Calculated properties

rev-vdW-DF2 gives the band of the C-H stretch of CH3 bonded to N (mixed with the antisymmetric C-H stretch of CH3 bonded to N; the higher in wavenumber of 2 such; one mode per cell) at the reacting site after the step La-O-H* + Hf(NMe2)4 → La-O-Hf(NMe2)3* + HNMe2 (earlier: LaCp3 binds at O-H and loses Cp as CpH, then H2O replaces the grafted group's Cp with OH, releasing CpH (twice)) on α-cristobalite SiO2(101) with 4.9 single silanols per nm² (1.6 nm² cell) (remark: other bonds also changed, which the equation doesn't show; the product may have lower forms) an average length of the stretching bonds of 1.110 Å.